DFT results

Formula; Case; Method; Remark; Cu 2p3/2 BE (vs. E_F, one-point calibration to experiment) [eV]; Copper 2p3/2 core-electron binding energy shift (ΔCEBE) from the same level in the substrate [eV]
bare Cu(111); "surface Cu atom (bonded to 9 Cu, and to Ni of the adsorbate; level with the adsorbate-free surface's top heavy atom; one of 3 alike) beside the adsorbed product of the step Ni(CO)4 → Ni(CO)3* + CO*, coverage 1.14 per nm²"; PBEsol ΔSCF on r2SCAN+rVV10 geometries; "its lab check passed, but had no case like this; the product may have lower forms"; 932.63; -0.18